Calculations on Na3AlCr2O6 in C2/m with r2SCAN+U yield a largest local moment of 2.44 Bohr magnetons, a saturation magnetization of 0.00 T and a min(E_non-FM) − EFM of -21 meV per magnetic atom.
With DFT (r2SCAN), we obtain for elpasolite-type (NH4)2NaVF6 (remark: the magnetic order is undecided) a largest local moment of 1.53 Bohr magnetons, a saturation magnetization of 0.00 T and a min(E_non-FM) − EFM of 0.0 meV per magnetic atom.